First-principles data

| crystal | space group | system | functional | remark | result |
|---|---|---|---|---|---|
| rutile tin dioxide | P4$_{2}$/mnm, no. 136 | In-on-Sn substitution paired with an Al-on-Sn substitution | HSE06 | another spin is within 0.1 eV | total magnetization for charge state q = 0 2 μ_B |
| ZB gallium arsenide | - | missing Ga atom paired with an In-on-Ga substitution | HSE06 | In_Ga–v_Ga can rearrange into a lower defect; another spin is within 0.1 eV | total magnetization for charge state q = 0 3 μ_B; total magnetization for charge state q = -1 2 μ_B |
| monoclinic ZrO2 | P21/c | Nb on Zr's site next to a vacancy of Zr | HSE06 | the host may rearrange around Nb_Zr–v_Zr(+1) | total magnetization for charge state q = +1 0 μ_B |
| wurtzite ZnO | P63mc | Li on Zn's site next to Sn on Zn's site | HSE06 | - | total magnetization for charge state q = +1 0 μ_B |
| ferroelectric orthorhombic hafnia | - | Sr-on-Hf substitution paired with a Sc-on-Hf substitution | HSE06 | the host may rearrange around Sc_Hf–Sr_Hf(+1); another spin is within 0.1 eV | total magnetization for charge state q = +1 0 μ_B |
| wurtzite gallium nitride | - | missing N atom paired with a C-on-N substitution | HSE06 | - | total magnetization for charge state q = +2 0 μ_B; total magnetization for charge state q = 0 0 μ_B |
| sapphire (aluminum oxide) | - | Y-on-Al substitution paired with a Ti-on-Al substitution | HSE06 | - | total magnetization for charge state q = +2 1 μ_B; total magnetization for charge state q = +1 0 μ_B; total magnetization for charge state q = 0 1 μ_B; total magnetization for charge state q = -1 2 μ_B; total magnetization for charge state q = -2 3 μ_B |
| 2H-tungsten diselenide | - | missing W atom paired with a Cl-on-Se substitution | HSE06 | another spin is within 0.1 eV | total magnetization for charge state q = 0 1 μ_B; total magnetization for charge state q = -1 0 μ_B; total magnetization for charge state q = -2 1 μ_B |